hybrid DFT (HSE06) predicts that an O vacancy near the o-HfO₂(100)/a-Al₂O₃ interface (interface 2, depth 5.1 Å into a-Al₂O₃, 3 aluminum neighbors) (remark: one site in one model; a metastable level; a lower structure may be missing; this method missed its lab check; includes rebonding) has a Franck–Condon level for the +1 → +2 charge change, measured up from the VBM of orthorhombic HfO₂ of 1.02 eV, an energy gained by relaxing the defect in charge state +2 from the geometry of charge state +1 of 2.40 eV and a ΔQ (+2/+1) of 10.5 amu^½ Å.